Simulation summary

With ωB97M-V//ωB97X-D3(BJ), we obtain for gaseous AgCl(PMe3) (name: chloro(trimethylphosphine)silver) (remark: the ion is at best metastable) an Ag 5s contribution to the orbital occupied by the extra electron at the optimized anion geometry of 70 %, a P 3s contribution to the orbital occupied by the extra electron at the optimized anion geometry of 4 %, a proportion of the added electron's orbital lying outside the occupied shells of the free atoms at the optimized anion geometry of 16 % and a r_rms (added-electron orbital, anion at its optimized geometry) of 2.6 Å.